Simulation summary

| Formula | Space group | Functional | Formation energy from the elements [eV per atom] |
|---|---|---|---|
| zirconium titanium nitride (Zr₂TiN) | #71 | PBEsol | -1.0 |